{"formula": "ZrHfO4", "sg": "P-4m2, no. 115", "xc": "PBEsol", "calculated E_g [eV]": 4.2}
{"formula": "Sr2PbHfO6", "sg": "P4/mmm", "case": "at 8 GPa", "xc": "HSE06@PBE", "calculated E_g [eV]": 2.2}
{"formula": "Ca2TiSnO6", "sg": "P4/mmm, no. 123", "case": "on the lattice of Pb2TiSnO6", "xc": "PBE", "calculated E_g [eV]": 1.7}
{"formula": "Al3NO3", "sg": "R-3m, no. 166", "case": "on the lattice of Ga3NO3", "xc": "HSE06@PBE", "calculated E_g [eV]": 4.4}